crystal, space group, case, functional, on-site force constant of Mo (softest direction) [eV/Å²], on-site force constant of Mo (intermediate direction) [eV/Å²], on-site force constant of Mo (stiffest direction) [eV/Å²]
bixbyite In2O3, #206, "Mo-on-In substitution (Mo_In), In site (C2), charge +2, total moment 1 μB", HSE06, 29.4, 32.9, 35.3